First-principles data

Compound	Symmetry	System	Theory	Remark	Result
m-HfO2	-	P dopant on a Hf site, charge +1, C1 symmetry	RPBE at r2SCAN's lattice	-	mean distance from P to 4 O neighbours (for the defect's P) 1.578 Å
α-quartz O2Si	-	Ga dopant on a Si site complexed with a P dopant on a Si site, charge 0, C1 symmetry	HSE06 at r2SCAN's lattice	-	mean distance from P to 4 O neighbours (for the defect's P) 1.529 Å
HfSiO4	I41/amd	P on Si's site next to a vacancy of Hf, charge -1, C1 symmetry	PBEsol at r2SCAN's lattice	further local modes may be missing	mean distance from P to 4 O neighbours (for the defect's P) 1.551 Å; bond length O-O (at the defect) 1.476 Å